DFT results

With HISS, we obtain for Cr on Ga's site in beta-Ga2O3 [C2/m] (on the Ga site with 6 O neighbours at a mean 2.00 Å, net spin 2 μB at charge +1 and 3 μB at charge 0) (remark: such values missed their lab check) a lattice relaxation energy in charge state +1, starting from the relaxed structure of charge state 0 of 1.02 eV, a dimensionless Huang–Rhys coupling constant S for the defect relaxing in charge state +1 from its charge 0 geometry of 17, an effective mode energy in charge state +1, one-dimensional +1/0 configuration coordinate of 54 meV, a lattice relaxation energy in charge state 0, starting from the relaxed structure of charge state +1 of 1.12 eV, a dimensionless Huang–Rhys coupling constant S for the defect relaxing in charge state 0 from its charge +1 geometry of 19 and an effective mode energy in charge state 0, one-dimensional +1/0 configuration coordinate of 53 meV.

Calculations on the reaction [C4H10O3P]* + MoCl5 → Cl* + [C4H10O3P]MoCl4* at a full inhibitor layer of butylphosphonic acid (bound by BuPO3H2 → PC4H10O3* + ½ H2; 5.7 per nm²), less one molecule per cell, on bare Ru(0001) (1.57 nm² cell) with r2SCAN+rVV10 (remark: includes a rearrangement of the surface; the reference layer relaxed to a lower form) yield a q<sub>B</sub>(reacting Ru, TS) from Bader charge analysis of 0.17 e, a q<sub>B</sub>(reacting O, TS) from Bader charge analysis of -1.49 e, a q<sub>B</sub>(reacting Mo, TS) from Bader charge analysis of 1.72 e and a q<sub>B</sub>(reacting Cl, TS) from Bader charge analysis of -0.52 e.

With PBE0-D3(BJ)//ωB97X-D3(BJ), we obtain for MoF<sub>3</sub>Cl<sub>2</sub>⁺ formation from gas-phase MoF<sub>3</sub>Cl<sub>3</sub> (e⁻ + MoF<sub>3</sub>Cl<sub>3</sub> → MoF<sub>3</sub>Cl<sub>2</sub>⁺ + Cl + 2e⁻) (remark: not checked against measurements) a reaction threshold energy from thermochemistry at 0 K of 11.17 eV.

With r2SCAN+rVV10, we obtain for a C atom (bonded to 3 H and C; 3.4 Å above the adsorbate-free surface's top heavy atom) of intact adsorbed AlEt3 on clean C54-TiSi<sub>2</sub>(001) (coverage 0.64 per nm²) (remark: the thin slab distorts; the surface is metastable, as it has a lower form) a carbon–hydrogen bond length of 1.09 Å and a d_C-C of 1.54 Å.

With ωB97M-V//ωB97X-D3(BJ), we obtain for Ge(SiH<sub>3</sub>)<sub>2</sub> → Ge(SiH<sub>3</sub>) + SiH<sub>3</sub> (gas phase) (remark: not checked against measurements) a BDE at 0 K of 2.50 eV.

With ωB97M-V//ωB97X-D3(BJ), we obtain for the gas-phase reaction WF6 + Si(OH)(OSiH3)3 → W(OSi(OSiH3)3)F5 + HF (second reactant: a molecular model of a lone silanol; surface modeled: silica) (remark: not checked against measurements) a ΔH<sub>rxn</sub> at 298 K of -13.3 kJ mol⁻¹, a molar Gibbs energy change on reaction at 100 °C and a pressure of 1 bar of 0.8 kJ mol⁻¹, a molar Gibbs energy change on reaction at 200 °C and a pressure of 1 bar of 5.1 kJ mol⁻¹, a molar Gibbs energy change on reaction at 300 °C and a pressure of 1 bar of 9.5 kJ mol⁻¹ and a molar Gibbs energy change on reaction at 400 °C and a pressure of 1 bar of 13.8 kJ mol⁻¹.

With rev-vdW-DF2//r2SCAN+rVV10, we obtain for the etch step *NbF2 + *F → NbF3(g) (the Nb is an adatom, and takes F from the terrace) on Nb(110) at a terrace loading of 3.3 F/nm² (1.23 nm² cell) (remark: not checked against measurements; the open-shell product is less sure) an effective barrier including desorption, defined as the largest rise from any state to a later state of 4.18 eV.

Calculations on one Re atom on free-standing monolayer 1H-MoS2 with two neighbouring S vacancies in the upper face with HSE06+rVV10 on r2SCAN+rVV10 geometries (remark: the same calculation in r2SCAN+rVV10 missed its lab check; a second code binds it more weakly) yield a penetration transition-state energy vs. free atom of -1.48 eV.

Calculations on the gas-phase dissociative ionization e⁻ + AlCl(OtBu) → Al(OtBu) + Cl⁺ + 2 e⁻ with CCSD(T)//ωB97X-D3(BJ) (remark: not checked against measurements) yield a reaction threshold energy from thermochemistry at 0 K of 15.84 eV.

Calculations on a (0001) slab in vacuum with 6 cation layers cleaved from bulk wurtzite AlN (space group P6_3mc) (2×2 cell, with 3 × (NH2⁻ added on the positive face and H⁺ added on the negative face) per 33 Å² cell) with r2SCAN+rVV10 (remark: not checked against measurements; sensitive to the arrangement of H) yield a vacuum-level shift on going from the negatively to the positively polarised face of 1.54 eV.

Calculations on an ordered monolayer of the thiol C4H10S (R-SH → RS* + ½ H2, R = butyl) on bare Ag(111) (5.56 molecules per nm², 2 per cell) with BEEF-vdW on rev-vdW-DF2 geometries (remark: this kind of calculation missed its lab check; without the metal adatoms that real thiolates bind; such changes were mostly too negative) yield a work function shift relative to the uncoated surface of -0.70 eV.

With DFT (r2SCAN), we obtain for an O vacancy near the interface of amorphous Al2O3 on amorphous In3GaZn2O8 (3.2 Å into the amorphous Al2O3 from interface 1, at a site bonded to 3 Al) (remark: one site in one model; one charge is only metastable; the same calculation in HSE06 missed its lab check) an E(+1/0) − E<sub>V</sub>, with E<sub>V</sub> of amorphous In<sub>3</sub>GaZn<sub>2</sub>O<sub>8</sub> of 1.91 eV.

With r2SCAN-D4//ωB97X-D3(BJ), we obtain for the gas-phase ligand-exchange reaction GaF<sub>3</sub> + SiH<sub>2</sub>Cl<sub>2</sub> → GaHF<sub>2</sub> + SiHCl<sub>2</sub>F (remark: not checked against measurements) a ΔH<sub>rxn</sub> at 298 K of -92.5 kJ mol⁻¹.

Calculations on an O dangling bond (backed by one Si) with added H near the interface of SiO2 on Si(001) (model 2) (3.8 Å into the amorphous SiO2 from interface 2) with hybrid DFT (HSE06) (remark: one site in one model; a lower structure may be missing; this method missed its lab check) yield an E<sub>bind</sub> of H (isolated-atom reference, positive = stable against loss of the atom), same charge 0 with and without the atom of 5.42 eV.

With scalar-relativistic CCSD(T), we obtain for an isolated pair of neutral Nb and Sn atoms (lowest electronic state found, head-on collision, by centre-of-mass energy) (remark: not checked against measurements) a distance of closest approach at 1 eV of 2.045 Å, a distance of closest approach at 3 eV of 1.944 Å, a distance of closest approach at 10 eV of 1.754 Å, a distance of closest approach at 30 eV of 1.509 Å and a distance of closest approach at 100 eV of 1.213 Å.

With DFT (r2SCAN), we obtain for a Ga atom (bonded to 4 O; 3.28 Å from the defect) at an O vacancy holding one H (charge -1; as H on metal; the missing O was bonded to 1 In, 1 Ga and 2 Zn; nearest metals Zn at 1.9 Å, Zn at 2.1 Å, In at 2.7 Å, Ga at 2.7 Å and Zn at 3.1 Å) in a-InGaZnO<sub>4</sub> (remark: such values missed their lab check; a learned potential made the glass; metals trap two of the electrons, and in HSE06 such forms are almost never as stable as charge +1) a NQCC C_Q for Ga-71 of 16.3 MHz and a quadrupolar asymmetry of 0.74.

With r2SCAN+rVV10//rev-vdW-DF2, we obtain for the surface reaction SiI<sub>2</sub>CH<sub>3</sub>(a) → SiICH<sub>3</sub>(a) + I(a) on the Si termination of TiSi(210) (unit cell axes b < c < a) (remark: the same calculation in rev-vdW-DF2 missed its lab check) an intrinsic activation energy of the surface step, from the adsorbed reactant of 0.07 eV.

With CCSD(T)//ωB97X-D3(BJ), we obtain for the gas-phase dissociative ionization e⁻ + GeCl(OMe) → Ge(OMe) + Cl⁺ + 2 e⁻ (remark: not checked against measurements) a reaction threshold energy from thermochemistry at 0 K of 17.17 eV.

Calculations on the CHCHCHCC adsorbate on the mixed molybdenum/nitrogen termination of beta-Mo<sub>2</sub>N(001) with rev-vdW-DF2 (remark: this method missed its lab check) yield a ΔE<sub>form</sub> (ref. CH<sub>4</sub>(g) and H<sub>2</sub>(g)) of 4.52 eV.

Calculations on the (102) surface of Rh2Si [Pnma] (outer planes as cut: Rh/Rh/Rh/Rh at depths of 0.0/0.2/0.3/0.5 Å, axes: 5.5 × 3.9 × 7.4 Å) with optB88-vdW//rev-vdW-DF2 (remark: not checked against measurements) yield a work function φ of 5.03 eV.

Calculations on an In atom (bonded to 5 O; to 6 O without the defect; 3.55 Å from the defect) at an O vacancy holding two H (charge +2; as one H on metal and a hydroxyl; the missing O was bonded to 1 In and 3 Zn; nearest metals In at 2.0 Å, Zn at 2.1 Å, Zn at 2.3 Å, Zn at 2.8 Å and Zn at 3.1 Å) in a-InGaZnO (In:Ga:Zn = 3:1:1) with HSE06 on r2SCAN geometries (remark: such values missed their lab check, which had only other elements; a learned potential made the glass) yield a ¹¹⁵In C_Q of 274 MHz.

Calculations on O on C's site next to interstitial O in 4H-SiC [P63mc] (4H polytype, charge +1, spin 1/2, on the hexagonal site of C, about Cs symmetry) with hybrid DFT (HSE06) (remark: this charge is never the stable one) yield a total net spin on carbon atoms of 0.21 electrons, a total net spin on oxygen atoms of 0.12 electrons and a total net spin on silicon atoms of 0.68 electrons.

With transition-state theory on RPBE with r2SCAN+rVV10's prefactor, we obtain for a single Cu adatom on Mo(110) with Zn in a quarter of its top layer (remark: not checked against measurements; the added element's arrangement is assumed; the prefactor is assumed, and may be tenfold off) a k<sub>ex</sub> per path, adatom ↔ surface atom (T = 25 °C) of 0.15 s⁻¹, a k<sub>ex</sub> per path, adatom ↔ surface atom (T = 100 °C) of 63 s⁻¹, a k<sub>ex</sub> per path, adatom ↔ surface atom (T = 250 °C) of 65000 s⁻¹ and a k<sub>ex</sub> per path, adatom ↔ surface atom (T = 400 °C) of 3e+06 s⁻¹.

With r2SCAN+rVV10, we obtain for an F atom (in F5W; bonded to W; accepting an H bond from O; one of 5 alike) of the adsorbed product of the step O-H* + WF6 → O-WF5* + HF on low-cristobalite SiO<sub>2</sub> (101) facet terminated by single silanols at 4.9/nm² (coverage 0.61 per nm²) (remark: the product may have lower forms) a fluorine–tungsten bond length of 1.86 Å, a d(H···A) of the H-bond accepted from O of 1.98 Å and a height relative to the topmost heavy atom of the surface before adsorption of 1.6 Å.

With hybrid DFT (HSE06), we obtain for a Ni<sub>Ga</sub> center in zinc blende AsGa [F-43m] (remark: this method missed its lab check) a max. stable charge state q of 0.00 e.

Calculations on Ni on Si's site in zinc-blende SiGe [F-43m] (an ordered alloy, net spin 2 μB at charge 0 and 1 μB at charge -1) with HISS (remark: the same atoms are lower as another defect; the spin is unsure) yield a mass-weighted lattice relaxation ΔQ between the 0 and -1 charge states of 3.86 amu^½ Å and a largest atomic displacement between the 0 and -1 charge states of 0.19 Å.

With DFT (r2SCAN), we obtain for an O atom (bonded to 1 In, 1 Ga and 1 Zn; 3.39 Å from the defect) at interstitial H (charge -1; as a hydroxyl; nearest metals Ga at 2.5 Å, Ga at 2.7 Å, In at 2.8 Å, In at 3.0 Å and Ga at 3.2 Å) in a-InGaZnO (In:Ga:Zn = 2:3:1) (remark: such values missed their lab check; a learned potential made the glass; it may ionize in a larger cell; metals trap two of the electrons, and in HSE06 such forms are almost never as stable as charge +1) a C_Q(¹⁷O) of 3.47 MHz and a quadrupolar asymmetry of 0.16.

Calculations on adsorbed Cl atom on CoSi(100) with mixed Co–Si termination with detailed balance with unit sticking on optB88-vdW//rev-vdW-DF2 (remark: the same calculation in rev-vdW-DF2 missed its lab check on binding energies) yield a log10 of the rate constant for desorption in s⁻¹ at 200 °C of -21.6, a log10 of the rate constant for desorption in s⁻¹ at 300 °C of -15.4 and a log10 of the rate constant for desorption in s⁻¹ at 400 °C of -11.0.

Calculations on one Xe atom in OSG (SiCOH) with one methyl group per three Si atoms (modeled as Si<sub>30</sub>C<sub>10</sub>O<sub>55</sub>H<sub>30</sub>) (at one cell's lowest site, centred 2.72 Å from the nearest atom of the undisturbed glass, closest contact Xe to H 3.14 Å, at rest) with r2SCAN+rVV10 (remark: the glass is a bond-switching model) yield a net atomic charge on Xe (Bader) of 0.03 e, a maximum atomic displacement of the glass of 0.61 Å and a ΔE<sub>strain</sub> of the amorphous host of 0.04 eV.

Calculations on an isolated pair of neutral Ne and Au atoms (lowest electronic state found, classical scattering by the repulsive part of the potential, by centre-of-mass energy) with scalar-relativistic PBE0 (remark: not checked against measurements) yield a cross section for momentum transfer at an energy of 100 eV of 3.54 Å², a cross section for momentum transfer at an energy of 300 eV of 2.14 Å², a cross section for momentum transfer at an energy of 1000 eV of 1.11 Å² and a cross section for momentum transfer at an energy of 3000 eV of 0.548 Å².

Calculations on the aqueous cleavage of the Si-H bond of Si(OSiH3)(SiH3)2-H (a cluster model of silicon's native oxide) by water (3 further explicit waters, in pure water, associative path) with r2SCAN-D4/SMD//B3LYP-D4 (remark: this method missed its lab check; the change with temperature is unreliable) yield a log10 of the Eyring rate constant per bond (s⁻¹) in pure water at 80 °C of -0.8 and a log10 of the Eyring rate constant per bond (s⁻¹) in pure water at 160 °C of 0.1.

Calculations on NbCl<sub>5</sub> on unpassivated RuAl(110) (coverage 1.00 per nm², reacted: split into NbCl3 (on Al and Ru) and 2 × Cl (on Al and Ru), 2 Nb-Cl bonds opened) with rev-vdW-DF2 (remark: the same calculation in r2SCAN+rVV10 missed its lab check; other products may be lower) yield a reactive adsorption energy from the gas (negative if exothermic) of -4.27 eV.